With unimolecular rate theory on r2SCAN-D4//PBE0-D3(BJ), we obtain for gaseous Nb((CH3)3CN)(N(CH3)2)3 (10 Pa in 100 Pa of N2) (remark: the same calculation in ωB97M-V missed its lab check on main-group rates) a log10 of an upper bound on the total one-step unimolecular decomposition rate in s⁻¹ (300 °C) of -1.8 and a log10 of an upper bound on the total one-step unimolecular decomposition rate in s⁻¹ (400 °C) of 1.4.